Simulation summary

compound	symmetry	method	magnetic moment [μB per atom]
MoCrGaC	P-6m2	r²SCAN	0.52